First-principles data

crystal	symmetry	method	result
K2Ta15O32	R-3	r2SCAN meta-GGA	density 8.72 g/cm³; energy above competing phases -3 meV/atom; cohesive energy 7.25 eV/atom; states at Fermi level 0.18 per eV per atom
NdTa3O9	No. 11	r²SCAN+rVV10	density 8.88 g/cm³; energy above competing phases -9 meV/atom
Ag2HgSiTeS3	Cm	r²SCAN+rVV10	density 5.84 g/cm³; energy above competing phases 68 meV/atom; cohesive energy 3.27 eV/atom
Y3Pd2Au3	P4/mmm	r²SCAN+rVV10	density 10.93 g/cm³; energy above competing phases 33 meV/atom; cohesive energy 5.06 eV/atom; states at Fermi level 0.42 per eV per atom